DFT results

Calculations on BaCaWF7 (P21/c, No. 14) with HSE yield a highest W on-site moment magnitude within atom-centered spheres of 1.48 μB.

Calculations on AgAuCl2 (C2/m, No. 12) with r²SCAN+rVV10 yield a cell volume per atom of 23.0 Å³ per atom.

Calculations on Y3SbSe2 (Immm, No. 71) with r²SCAN+rVV10 yield a free-carrier plasma frequency of 4.99 eV, a square root of the mean-square Fermi velocity of 7.66 ×10⁵ m/s, a product of resistivity and mean free path of 15.7 ×10⁻¹⁶ Ω m², a lowest free-carrier plasma energy of 4.63 eV, a Drude plasma energy (maximum over directions) of 5.26 eV and a resistivity–mean free path product along the best axis of 14.8 ×10⁻¹⁶ Ω m².

With r²SCAN, we obtain for calcium ruthenium trioxide (CaRuO3) (R-3, No. 148) a bandgap pressure coefficient α_P of -4.1 meV/GPa, a computed band gap volume deformation potential of 0.59 eV, a computed V(∂E_g^dir/∂V) of 0.55 eV, a relative change in magnetic moment per unit volumetric strain, (dM/M)/(dV/V) of 0.38 and a bulk modulus (K) of 142 GPa.

Calculations on MnAl2AsO8 (Cmmm) with r²SCAN+U yield a real permittivity ε′ at 633 nm of 4.3 and an imaginary part of the relative permittivity at 633 nm of 0.59.

With r²SCAN, we obtain for LaScAl2 (P4/mmm, No. 123) a dip position in the reflection spectrum of 530 nm and a reflectance R(λ_dip) of 56 %.

With r²SCAN+rVV10, we obtain for Ba2Rh3Bi5 (Ibam) a cell volume per atom of 26.7 Å³ per atom.

With r²SCAN, we obtain for Ni7Rh2Cu2 (P-1, No. 2) an average Bader volume per Ni atom of 10.8 Å³, an average Bader volume per Rh atom of 14.5 Å³ and an average Bader volume per Cu atom of 10.6 Å³.